DFT results

r2SCAN+SOC run on Ta5Al (space group C2/m), at 6 GPa finished: DOS near EF (about ±0.2 eV) = 0.758 states/eV per atom
v2-sregTM run on kotulskite (PdTe) (space group P6₃/mmc, #194), +1.5% shear strain between [1-100] and [0001] finished: DOS near EF (about ±0.2 eV) = 0.494 states/eV per atom, Fermi velocity averaged over the Fermi surface = 5.703 10⁵ m/s
HSE run on Ni₂TiSi₆ (space group P3̄m1, #164), -1% biaxial strain in the (0001) plane finished: DOS near EF (about ±0.2 eV) = 0.255 states/eV per atom
SCAN run on InPSTe₂ (space group Imm2, #44) (remark: doubtful) finished: DOS near EF (about ±0.2 eV) = 0.294 states/eV per atom
PBEsol+D3(BJ) run on Bi₄Au₄Ba (space group I4/m, #87), on the lattice of CaAu4Bi4 finished: DOS near EF (about ±0.2 eV) = 0.357 states/eV per atom
GAM run on Cr₄WTa₅ (space group P4/mmm, #123) finished: DOS near EF (about ±0.2 eV) = 1.064 states/eV per atom
LDA run on AlCuRh₂ (space group P2/m, #10) finished: DOS near EF (about ±0.2 eV) = 0.620 states/eV per atom
GGA-PBEsol run on Nb5VCoAg (space group Pmm2) finished: DOS near EF (about ±0.2 eV) = 1.054 states/eV per atom
LDA run on HfTe2 (space group P63mc), +1.6% biaxial strain in the (0001) plane finished: DOS near EF (about ±0.2 eV) = 0.257 states/eV per atom
GGA-PBEsol run on Ti2CrN (space group R3m) finished: DOS near EF (about ±0.2 eV) = 0.836 states/eV per atom, Fermi velocity averaged over the Fermi surface = 2.426 10⁵ m/s, spin polarization P close to the Fermi level = 2.50 %, largest local spin magnetic moment μ_spin = 2.062 μ_B
r²SCAN run on Al₂CoRu₂ (space group I4/mmm, #139) finished: DOS near EF (about ±0.2 eV) = 0.345 states/eV per atom, spin polarization P close to the Fermi level = -1.40 %, largest local spin magnetic moment μ_spin = 2.277 μ_B
r²SCAN run on NiY₅Se₄ (space group I4/m, #87), +2.4% biaxial strain in the (001) plane, other dimensions held finished: DOS near EF (about ±0.2 eV) = 0.714 states/eV per atom, energy difference ΔE with respect to the unstrained lattice = 13.66 meV per atom, ⟨σ∥⟩ (tension positive) = 3.461 GPa
HSE run on Co₈Fe (space group I4/mmm, #139), -2% uniaxial strain along [110] finished: DOS near EF (about ±0.2 eV) = 0.278 states/eV per atom, spin polarization P close to the Fermi level = -32.01 %, largest local spin magnetic moment μ_spin = 3.259 μ_B
r²SCAN run on CuCo₆Ta (space group P4/mmm, #123), +3% uniaxial strain along [001], other dimensions held finished: DOS near EF (about ±0.2 eV) = 0.663 states/eV per atom, spin polarization P close to the Fermi level = -79.53 %, largest local spin magnetic moment μ_spin = 1.796 μ_B
rMS-RPBEl run on Bi₄Au₄Sr (space group I4/m, #87) finished: DOS near EF (about ±0.2 eV) = 0.303 states/eV per atom
PBEsol+SOC run on SrVNiAs2 (space group I-4m2) finished: DOS near EF (about ±0.2 eV) = 0.494 states/eV per atom, largest local spin magnetic moment μ_spin = 1.089 μ_B, maximum on-site orbital magnetic moment (absolute value) = 0.009 μ_B